DFT results

corundum (Al2O3), O interstitial paired with a Si dopant on an Al site, charge state -3
functional: DFT-r2SCAN
remark: such values missed their lab check, which had only other elements
defect-induced change in the 2p binding energy of one aluminum atom 3.9 Å from the center of the defect (initial-state model, relative to the perfect crystal): -1.75 eV